First-principles data

* rhombohedral HfV3C4(11-20) slab [No. 166], 7.5 Å film: HSE WF 3.8 eV
* AlB2-type CrB2(11-20) slab [No. 191], 4.4 Å film: LDA WF 5.8 eV; vs expt.: CrB2 (P6/mmm): work function 3.2 eV (298 K)